Computed values

1. MgPb2SeTe2 (P3m1, #156), external pressure of 3 GPa: r2SCAN+D3(BJ) G_VRH 30.04 GPa, Young's modulus (Voigt–Reuss–Hill average) 77.95 GPa, elastic stiffness coefficient c11 97.48 GPa, elastic stiffness coefficient c12 40.91 GPa, elastic stiffness coefficient c13 51.85 GPa
2. niobium disilicide (P6222, #180), using the MoSi2 cell parameters: revPBE electronic density of states near the Fermi level (within about 0.2 eV) 0.401 states/eV per atom